DFT results

When Ca₂AsP₃N₈ (P1, #1) is calculated with DFT-PBEsol, the ε_s is 12.
We ran DFT-HSE06 on Cu₃PTe₄ (P4̄3m, #215) (remark: doubtful: it includes the strain energy of another functional's geometry) and found that its formation energy from the elements is -0.1 eV atom⁻¹.
When Ga₂Al₂N₃P (P3m1, #156) (+1.6% biaxial strain in the (0001) plane, other dimensions held) is calculated with DFT-r2SCAN, the density of electronic states g(E) within roughly 0.2 eV on either side of the Fermi level is 0.036 states/eV per atom, the strain energy E_s is 7.380 meV atom⁻¹ and the ⟨σ_∥⟩ (tension positive) is 5.621 GPa.
We ran DFT-PBEsol on Y₄Zr₄Pb₃Sb (I4mm, #107) and found that its cell volume per atom is 26 Å³/atom.
When NaLi₂O₉ (Imm2, #44) is calculated with DFT-r2SCAN, the ρ is 2.415 g/cm^3, the average nearest-neighbor distance is 1.554 Å, the cell length a is 5.054 Å, the unit-cell parameter b is 8.687 Å, the c lattice constant is 5.663 Å and the average distance from Li to its 6 nearest neighbors is 2.156 Å.
We ran PET-MAD-S 1.6 (machine-learned potential) on BaPbTe2 (R-3m) (remark: without LO-TO splitting) and found that its maximum zone-center phonon frequency (no LO-TO splitting) is 104 1/cm.
When YIn2Al (P4/mmm) is calculated with vdW-DF2 (remark: doubtful), the density of electronic states g(E) within roughly 0.2 eV on either side of the Fermi level is 0.465 states/eV per atom and the average v_F is 6.925 10⁵ m/s.
When AgAlSeTe (Cc, #9) is calculated with mBEEF, the conduction-band effective mass is 0.16 m_e.
We ran DFT-HSE06 on ScZrRuPt (F4̄3m, #216) (+1% biaxial strain in the (001) plane) and found that its frequency of the lowest Γ-point optical mode (negative values denote imaginary frequencies) is 111.2 1/cm.
When MoPt2-type VPt₂ (Immm, #71) is calculated with MEAM (force field) (remark: without LO-TO splitting), the maximum zone-center phonon frequency (no LO-TO splitting) is 271 1/cm.
We ran DFT (LDA) on NbTiSb (P4/nmm) and found that its cell volume per atom is 18 Å³/atom.
When Pd₅Pt₃Si₄ (I4̄2m, #121) is calculated with TPSS, the cell volume per atom is 15 Å³/atom.
When Ge₂PtSe₅S (Cm, #8) is calculated with r²SCAN-L (remark: doubtful: it includes the strain energy of another functional's geometry), the E_mix (ref. Ge₂PtS₆ and Ge₂PtSe₆, both C2/m) is 9.161 meV atom⁻¹.
We ran DFT-PBEsol on Pt6CdAg3 (Pm) (+2.25% biaxial strain in the (010) plane, other dimensions held) and found that its density of electronic states g(E) within roughly 0.2 eV on either side of the Fermi level is 0.672 states/eV per atom, its strain energy E_s is 21.87 meV atom⁻¹ and its ⟨σ_∥⟩ (tension positive) is 9.246 GPa.
We ran PET-MAD-S 1.6 (machine-learned potential) on Cd₃Zn₃Se₅Te (P3m1, #156) and found that its formation energy from the elements is -0.7 eV atom⁻¹.
We ran DFT-HSE06 on MgZrRuAg (P4mm, #99) (on the lattice of MgZrRuRh) and found that its calculated bandgap energy is 0.0 eV.